Computed values

compound, symmetry, case, method, remark, result, measured
RaFe₂Bi₂, I4/mmm, on the lattice of RaMn2Bi2, DFT (PBEsol), doubtful, magnetocrystalline anisotropy (positive for an easy axis) 0.294 meV/atom; magnetocrystalline anisotropy per volume (positive for an easy axis) 1.653 MJ/m³, -
Mn₃Al, P6₃/mmc, on the lattice of Mn3Ga, DFT-LDA, doubtful, magnetocrystalline anisotropy (positive for an easy axis) -0.073 meV/atom; magnetocrystalline anisotropy per volume (positive for an easy axis) -1.074 MJ/m³; orbital moment of the most magnetic element 0.000 μB, -
Pt₄Co₄Ge, I4/mmm, -, DFT (PBEsol), doubtful, magnetocrystalline anisotropy (positive for an easy axis) 0.284 meV/atom; magnetocrystalline anisotropy per volume (positive for an easy axis) 3.509 MJ/m³, -
ScMnPt₂, P4/mmm, -, WC, doubtful, magnetocrystalline anisotropy (positive for an easy axis) 0.380 meV/atom; magnetocrystalline anisotropy per volume (positive for an easy axis) 3.936 MJ/m³, -
Mn₂Au₃, I4/mmm, +3% biaxial strain in the (001) plane, DFT (PBEsol), doubtful, magnetocrystalline anisotropy (positive for an easy axis) 0.001 meV/atom; magnetocrystalline anisotropy per volume (positive for an easy axis) 0.014 MJ/m³, -
Fe₃Pt₂, P3̄m1, on the lattice of Fe3Ni2, DFT (PBEsol), doubtful, magnetocrystalline anisotropy (positive for an easy axis) -1.561 meV/atom, -
HfCoPdIn, P4₂/mmc, -, DFT-LDA, -, magnetocrystalline anisotropy (positive for an easy axis) 0.030 meV/atom; magnetocrystalline anisotropy per volume (positive for an easy axis) 0.306 MJ/m³; orbital moment of the most magnetic element 0.057 μB, -
CoPt₂Pd, P4/mmm, -, WC, doubtful, magnetocrystalline anisotropy (positive for an easy axis) 1.018 meV/atom; magnetocrystalline anisotropy per volume (positive for an easy axis) 11.77 MJ/m³, -
CrIr₇, Fm3̄m, -1.5% biaxial strain in the (111) plane, DFT-LDA, doubtful, magnetocrystalline anisotropy (positive for an easy axis) 0.009 meV/atom, -
D03 triiron aluminide, -, -2.4% uniaxial strain along [111], DFT-LDA, doubtful, "magnetocrystalline anisotropy (positive for an easy axis) 0.014 meV/atom; magnetocrystalline anisotropy per volume (positive for an easy axis) 0.218 MJ/m³; orbital moment of the most magnetic element 0.016 μB; energy relative to the unstrained cell 8.593 meV/atom; uniaxial stress, positive in tension -11.34 GPa", "unstrained Fe3Al (D03, Fm-3m): magnetic anisotropy constant -0.008 MJ/m³ (300 K, ordered)"
CrAu₃, I4/mmm, -, DFT (PBEsol), doubtful, magnetocrystalline anisotropy (positive for an easy axis) 0.394 meV/atom; magnetocrystalline anisotropy per volume (positive for an easy axis) 3.866 MJ/m³, -
Sc₃CoIn₂, P4/mmm, at 15 GPa, DFT (PBEsol), "doubtful: differences from other cells or methods may come from unequal k-meshes, smearings or other settings", magnetocrystalline anisotropy (positive for an easy axis) 0.001 meV/atom; magnetocrystalline anisotropy per volume (positive for an easy axis) 0.006 MJ/m³, -